DFT results

Na₂Ba₄O₅ [#164] by r²SCAN+rVV10 → heat of formation -2.43 eV per atom
Na3B3Te2O12 [Ia-3d] by r2SCAN → heat of formation -1.78 eV per atom
tungstia [#161] by r2SCAN → heat of formation -2.30 eV per atom; vs observed: WO3 (P21/c): formation enthalpy = -195.7 kcal/mol (298 K)
rocksalt yttrium monoarsenide [#225] by r²SCAN+rVV10 → heat of formation -1.83 eV per atom; vs observed: formation enthalpy = -77.4 kcal/mol (NaCl structure)